According to PBEsol on rescaled r2SCAN geometries, the bound S–vacancy pair, with the vacancy on the Si site, in TiSi₂ (No. 70) (remark: not checked against measurements; the lowest interstitial has a host atom off its site, which may take a high barrier to reach) has a log₁₀(N_vac/N_host) for a trapped S fraction of 0.5 at T = 400 °C of -40.6 and a log₁₀(N_vac/N_host) for a trapped S fraction of 0.5 at T = 800 °C of -25.3.